Computed values

According to r2SCAN meta-GGA, monoclinic Ca1 La1 O4 in Cm has a S<sub>vib</sub> at 50 K of 11.4 J/(mol K).